First-principles data

When a surface Al atom (bonded to 2 F and 3 O, and to N of the adsorbate; 0.8 Å below the adsorbate-free surface's top heavy atom; one of 2 alike) beside reacted NH (turned into FHN (with F from the slab, on Al)) on α-Al₂O₃ with a fluorinated (0001) facet carrying bridging fluorine at an areal density of 15.3 nm⁻² (at a coverage of 0.73/nm²) is calculated with PBEsol ΔSCF on r²SCAN+rVV10 geometries (remark: its lab check passed, but had no case like this; other products may be lower), the core-level Al 2p3/2 binding-energy shift (relative to the substrate's own line) is -0.15 eV.
We ran RPBE ΔSCF on r²SCAN+rVV10 geometries on a surface Al atom (bonded to 6 Ni and 3 Al, and to N of the adsorbate; 0.1 Å above the adsorbate-free surface's top heavy atom) beside intact adsorbed benzotriazole on bare NiAl(110) surface (at a coverage of 1.08/nm²) (remark: its lab check passed, but had no case like this) and found that its core-level Al 2p3/2 binding-energy shift (relative to the substrate's own line) is 0.38 eV.
We ran RPBE ΔSCF on r²SCAN+rVV10 geometries on a surface Al atom (bonded to 6 Ru and 4 Al, and to F of the adsorbate; level with the adsorbate-free surface's top heavy atom) beside intact adsorbed BF3 on bare RuAl(110) surface (at a coverage of 1.00/nm²) (remark: its lab check passed, but had no case like this) and found that its core-level Al 2p3/2 binding-energy shift (relative to the substrate's own line) is 0.67 eV.